First-principles data

Formula & Space group & Case & Method & N(E) within ~0.4 eV of E$_F$ [states/eV per atom] \\
\hline
NbMo2 & P-3m1 & Ta substituting for Nb, 16.7% Ta & revTPSS & 0.560 \\